compound	space group	method	total DOS at the Fermi energy calculated with SOC [per eV per atom]
Au4 Mg2 Sc1 Zn1	No. 166	DFT-r2SCAN	0.38